Simulation summary

crystal  space group  system  theory  result
CuInSnSe4  I-4  -  DFT-PBEsol  lowest optical phonon frequency at Γ (imaginary shown as negative) 60.79 cm⁻¹; phonon thermal conductivity along the c-axis at 300 K 4.204 W/(m K)
ordered In0.6Ga0.4P0.4Sb0.6  #160  -0.5% uniaxial strain along [0001]  DFT-r2SCAN  lowest optical phonon frequency at Γ (imaginary shown as negative) 29.01 cm⁻¹
L10 AuCu  #123  -2% uniaxial strain along [100]  DFT-r2SCAN  lowest optical phonon frequency at Γ (imaginary shown as negative) 138.1 cm⁻¹
Cd2Zn5Se7  #160  -  DFT-r2SCAN  lowest optical phonon frequency at Γ (imaginary shown as negative) 23.48 cm⁻¹; directionally averaged lattice thermal conductivity κL at 300 K 5.804 W/(m K); basal-plane (⊥ c) lattice thermal conductivity at T = 300 K 6.572 W/(m K); phonon thermal conductivity along the c-axis at 300 K 4.268 W/(m K); average lattice thermal conductivity of the isotopically pure crystal at 300 K 6.000 W/(m K)
Zr2Al  #140  +1.5% uniaxial strain along [100]  EAM (force field)  lowest optical phonon frequency at Γ (imaginary shown as negative) 66.92 cm⁻¹
LaYCN2O2  #156  -  DFT-PBEsol  lowest optical phonon frequency at Γ (imaginary shown as negative) 105.6 cm⁻¹; average ε∞ 4.242; directionally averaged lattice thermal conductivity κL at 300 K 4.624 W/(m K); basal-plane (⊥ c) lattice thermal conductivity at T = 300 K 5.582 W/(m K); phonon thermal conductivity along the c-axis at 300 K 2.710 W/(m K); average lattice thermal conductivity of the isotopically pure crystal at 300 K 4.624 W/(m K)
ordered In0.5Ga0.5N  #160  -  DFT-PBEsol  lowest optical phonon frequency at Γ (imaginary shown as negative) 62.65 cm⁻¹
RhNiHg2  #123  on the lattice of RhNiZn2  DFT-r2SCAN  lowest optical phonon frequency at Γ (imaginary shown as negative) 78.28 cm⁻¹